{"formula": "ruthenium oxide RuO2", "sg": "P42/mnm", "xc": "GAM", "average DOS within approximately ±0.2 eV of the Fermi level [states/eV per atom]": 0.641}
{"formula": "intermetallic V4CoZn", "sg": "P4/mmm", "xc": "hybrid DFT (HSE06)", "average DOS within approximately ±0.2 eV of the Fermi level [states/eV per atom]": 0.790}
{"formula": "Ge2SSe2Te", "sg": "P3m1", "xc": "rev-vdW-DF2", "average DOS within approximately ±0.2 eV of the Fermi level [states/eV per atom]": 0.519}
{"formula": "AlSnSbTe4", "sg": "R3m", "xc": "DFT (r2SCAN)", "average DOS within approximately ±0.2 eV of the Fermi level [states/eV per atom]": 0.080}
{"formula": "tantalum niobium selenide TaNb3Se2", "sg": "P4mm", "case": "(001)-plane biaxial strain: +3%, cell clamped out of plane", "xc": "HSE06+D3(BJ)", "average DOS within approximately ±0.2 eV of the Fermi level [states/eV per atom]": 0.394, "energy difference ΔE with respect to the unstrained lattice [meV atom⁻¹]": 39.78, "mean biaxial stress (tension positive) [GPa]": 11.76}
{"formula": "InGaNBi", "sg": "Pmn21", "xc": "hybrid DFT (HSE06)", "average DOS within approximately ±0.2 eV of the Fermi level [states/eV per atom]": 0.163}
{"formula": "intermetallic LaSc2Ga3", "sg": "P4/mmm", "case": "+1.6% equibiaxial strain in (001)", "xc": "r2SCAN+D3(BJ)-ATM", "average DOS within approximately ±0.2 eV of the Fermi level [states/eV per atom]": 0.464, "energy difference ΔE with respect to the unstrained lattice [meV atom⁻¹]": 3.588, "mean biaxial stress (tension positive) [GPa]": 1.642}
{"formula": "sodium dysprosium sulfide NaDyS2", "sg": "R-3m", "case": "(11-20)-plane biaxial strain: +2%, cell clamped out of plane", "xc": "DFT (PBEsol)", "average DOS within approximately ±0.2 eV of the Fermi level [states/eV per atom]": 1.477, "average vF [10⁵ m/s]": 0.452, "spin polarization P close to the Fermi level [%]": -100, "highest spin magnetic moment among all atomic sites [μB]": 4.819, "energy difference ΔE with respect to the unstrained lattice [meV atom⁻¹]": 5.845, "mean biaxial stress (tension positive) [GPa]": 2.012}